First-principles data

Within PBEsol, the scandium gallium aluminum arsenide Sc3Ga4AlAs8 in Pm, No. 6 is found to have an average volume per atom of 24.8 Å³ per atom.
Within r2SCAN, the Mo-Ru compound MoRu2 in C2/m, No. 12 is found to have an average volume per atom of 14.2 Å³ per atom.